Calculated properties

With HSE06, we obtain for orthorhombic CaPbZr2O6 (space group Imm2) a volume per atom of 13.5 A^3/atom.

Calculations on MgAlPSe (space group R3m) with PET-OMat-S (machine-learned potential) yield an enthalpy of formation of -0.86 eV/atom.

With PET-MAD-S 1.6 (machine-learned potential), we obtain for tetragonal CaCdGa3 (space group I-4m2) an enthalpy of formation of -0.38 eV/atom.

With r2SCAN+rVV10, we obtain for orthorhombic BaSrCo2Ga2Sn4 (space group Amm2) (on the lattice of BaSrPt2Ga2Sn4) an electronic density of states near the Fermi level (within about 0.2 eV) of 0.635 states/eV per atom.

With HSE06, we obtain for Zr2Te3SeCl4 (space group Cm) (+4.5% shear strain between [100] and [010]) a ⟨dNN⟩ of 2.565 Å, a minimum first-shell distance around Se of 2.501 Å and a first-shell Se bond distance (max.) of 3.127 Å.

With r²SCAN, we obtain for triclinic GePb2SiC3Sn (space group P1) a frequency of the highest optical mode at Γ in the computed cell of 715.9 cm-1 and an excess enthalpy over a mechanical mixture of Cm GeSi3C3Sn and Cm GePb3C3Sn of -6.438 meV/atom.

Calculations on tetragonal TiCoAg (space group I4mm) with HSE12s (remark: doubtful) yield a calculated direct band gap of 0.620 eV.

With r²SCAN, we obtain for monoclinic SrCdH2O2F2 (space group Pm) (on the lattice of CaCdH2O2F2) a ⟨dNN⟩ of 1.473 Å and a ⟨dNN⟩ (Sr site, 6-fold coordination) of 2.394 Å.

Calculations on cubic NiCuAl2 (space group Fm-3m) with HSE12s yield a calculated electronic band gap of 0.00 eV.

Calculations on hexagonal lithium niobite (space group P6_3/mmc) (+2% biaxial strain in the (10-10) plane) with r²SCAN yield a calculated electronic band gap of 1.64 eV.

Calculations on trigonal CsLiPbF6 (space group P312) with SevenNet-l3i5 (machine-learned potential) yield an elastic stiffness constant C44 of 9.90 GPa, a ν (Hill average) of 0.301, a polycrystalline longitudinal elastic wave velocity vl of 2.798 km s⁻¹, a polycrystalline transverse sound velocity of 1.493 km s⁻¹ and a Debye temperature derived from elastic moduli of 182.7 K.

Calculations on tetragonal Sr2MnSnO6 (space group I4/m) (-2.4% biaxial strain in the (001) plane) with PBEsol yield a magnetization M of 0.30 Bohr magnetons per atom.